When the point defect Er$_\text{Be}$ in wurtzite BeO (P6$_3$mc, #186) is calculated with DD-RSH-CAM, the d$_{NN}$(Er–O) at q = +1 is 2.03 Å, the erbium displacement from the lattice site in the +1 charge state is 0.05 Å, the d$_{NN}$(Er–O) at q = 0 is 2.06 Å, the erbium displacement from the lattice site in the 0 charge state is 0.16 Å, the d$_{NN}$(Er–O) at q = -1 is 2.04 Å and the erbium displacement from the lattice site in the -1 charge state is 0.30 Å.

When the point defect Er$_\text{Ba}$ in rhombohedral BaO$_3$Ti (R3m, #160) is calculated with r²SCAN (remark: this charge state isn't settled), the d$_{NN}$(Er–O) at q = 0 is 2.25 Å and the erbium displacement from the lattice site in the 0 charge state is 0.58 Å.